Simulation summary

[optB88-vdW//rev-vdW-DF2] the reaction (CH3)2NNH2* → CH3N(CH2)NH2* + H* on Ru(0001) precovered with 3.1 Me-amd per nm², 1.59 nm² cell, Me-amd: N,N'-dimethylacetamidinate (remark: the same calculation in rev-vdW-DF2 missed its lab check on clean surfaces' barriers; any barrier to entering the layer is left out): apparent activation barrier, referenced to the gas-phase reactant = 0.24 eV
[optB88-vdW//rev-vdW-DF2] cleavage reaction N2H4(a) → 2 NH2(a) on the CH2CHCH2-covered Mo(321) facet (2.7 CH2CHCH2 per square nanometre), 1.11 nm² cell (remark: the same calculation in rev-vdW-DF2 missed its lab check on clean surfaces' barriers; any barrier to entering the layer is left out): apparent activation barrier, referenced to the gas-phase reactant = -1.23 eV